Calculated properties

Al0.67Sc0.33N in the flat-layer P6_3/mmc-type hexagonal structure (planarity imposed), with Ca on 2.08% and Si on 2.08% of cation sites, zero pressure, one Al30Sc16SiCaN48 SQS; HSE06 on r²SCAN+rVV10 geometries (remark: not checked against measurements); valence-band-edge shift from the wurtzite phase, referenced to the anions 1.22 eV; lowest unoccupied level relative to that of the wurtzite phase, aligned at the anions -0.65 eV
hydroxylated m-ZrO2(001) surface at a bridging OH coverage of 7.5 nm⁻², band of the bend of OH bonded to two Zr (the 3rd highest in wavenumber of 4 such; 3 modes per cell) at the reacting site after the step O-H* + MoO2Cl2 → O-MoO2Cl* + HCl, 1.1 nm² per periodic cell; DFT-PBEsol (remark: not checked against measurements; the product may have lower forms; rough, from few k-points); in-plane IR intensity per cell (x + y) 630 km/mol
gaseous Ru(MeCp)(NH2), name: amido(methylcyclopentadienyl)ruthenium; CCSD(T)//ωB97X-D3(BJ) (remark: not checked against measurements); IE_v 7.08 eV; adiabatic IP 6.93 eV; adiabatic EA 0.31 eV; vertical photodetachment energy of the anion 0.42 eV
CH3CH2I(ads) → CH2CH2I(ads) + H(ads) on Ru(0001) at a Cl precoverage of 5.9 nm⁻², slab cell with a surface area of 1.02 nm²; harmonic transition-state theory on r²SCAN+rVV10//rev-vdW-DF2 (remark: the same calculation in rev-vdW-DF2 missed its lab check on clean surfaces' barriers; the barrier may be too high, as the path starts above the reactants' lowest state); log10 k_fwd (s⁻¹) at 200 °C 1.7; log10 k_fwd (s⁻¹) at 300 °C 3.5; log10 k_fwd (s⁻¹) at 400 °C 4.8; log10 of the reverse rate constant in s⁻¹ at 300 °C, per site at unit coverages 8.1
aluminum nitride (AlN), Pt_i defect, neutral defects at 1e20 cm⁻³; PBEsol (partly with r²SCAN force constants) + T-matrix and Boltzmann transport (remark: the same calculation in r2SCAN missed its lab check); ⟨τ_ph-def⁻¹⟩ at 2 THz 37 ns⁻¹; ⟨τ_ph-def⁻¹⟩ at 3 THz 150 ns⁻¹; ⟨τ_ph-def⁻¹⟩ at 4 THz 170 ns⁻¹; ⟨τ_ph-def⁻¹⟩ at 6 THz 160 ns⁻¹; ⟨τ_ph-def⁻¹⟩ at 8 THz 180 ns⁻¹; ⟨τ_ph-def⁻¹⟩ at 12 THz 200 ns⁻¹
interstitial H near the interface of HfO2/SiO2 on Si(110), 6.5 Å into the Si from interface 1, the upper (110) face of Si against SiO2, bonded to 2 Si at charge +1, bonded to 1 Si at charge -1; TASK (remark: one site in one model; a metastable level in HSE06; the same calculation in HSE06 missed its lab check); E_t − E_v (+1/0), Si 0.77 eV; E_t − E_v (0/-1), Si 0.50 eV
the reaction Ir(C2H4)2(acac)(g) + 14 HCOOH(g) → Ir(s) + 23 CO(g) + 29/2 H2(g) + 7 H2O(g), acac: acetylacetonate; CCSD(T) with measured sublimation enthalpies; heat of reaction at 298 K (ΔH) 12.96 eV
hydroxyl-terminated α-Al2O3(0001) (15.3 μ-OH/nm²), band of the rock of CH3 bonded to Si (mixed with the bend of OH bonded to two Al; 4 modes per cell) at the reacting site before the step O-H* + O-SiMe2(NMe2)* → (O)2SiMe2* + HNMe2 (earlier: SiMe2(NMe2)2 binds at O-H and loses NMe2 as HNMe2), 1.4 nm² per periodic cell; DFT-PBEsol (remark: not checked against measurements); out-of-plane IR intensity per cell 17 km/mol